DFT results

DFT-HSE06 predicts that the (100) surface of Pt8Ge [I4/mmm] (4.1 Å film) (remark: doubtful: it includes the strain energy of another functional's geometry) has a surface energy per unit area of 2.13 J m-2.
DFT-HSE06 predicts that the BaBi2Mg2(101) surface [I4/mmm] (17.6 Å thick layer) has a calculated minimum direct band gap of 1.075 eV.
r2SCAN+D3(BJ) predicts that a neutral Pt vacancy in ZrPtS3Se [P3m1] (24-atom cell) has a calculated maximum gap around the Fermi energy of 0.234 eV and a calculated gap between the highest occupied and lowest unoccupied levels of 0.234 eV.
DFT-PBEsol gives a Sb(i)⁰ center in AsB6P2Sb3 [P3m1] (supercell of 48 atoms) a calculated gap between the highest occupied and lowest unoccupied levels of 0.000 eV.
rVV10 gives a neutral Zr vacancy in ZrSnS3Se [Cm] (36-atom cell) an electronic DOS in a window of about ±0.4 eV centered on the Fermi energy of 0.222 states/eV per atom.
DFT-r2SCAN predicts that a Na(La) center in delafossite CuLaO2 [R-3m] (substituted fraction x = 1/8) has a M_tot per cell of 1.999 Bohr magnetons and a max. atomic spin moment m_s of 0.174 Bohr magnetons.
DFT-r2SCAN predicts that Au2GaTi [P4/mmm] has a cell volume per atom of 16.9 Å^3/atom.
DFT (LDA) predicts that 1T-niobium(IV) selenide has an electronic DOS in a window of about ±0.4 eV centered on the Fermi energy of 0.547 states/eV per atom.
DFT-HSE06 gives a (010)-oriented surface of strontium disulfide (SrS2) [C2/c] (6.7 Å thick layer) an E_vac − E_VBM of 4.52 eV.
DFT-HSE06 gives a Ga(In) center (next to 2 In, 6 La and 4 Rh) in In3La2Rh2 [C2/m] (8.33% Ga-doped) an electronic DOS in a window of about ±0.4 eV centered on the Fermi energy of 0.511 states/eV per atom.
r2SCAN+SOC gives SrIn2I4 [C2/m] an E_f of -1.25 eV atom⁻¹.
optPBE-vdW gives the BaS3Y2(10-10) surface [P-3m1] (13.8 Å thick layer) an electronic DOS in a window of about ±0.2 eV centered on the Fermi energy of 0.472 states/eV per atom.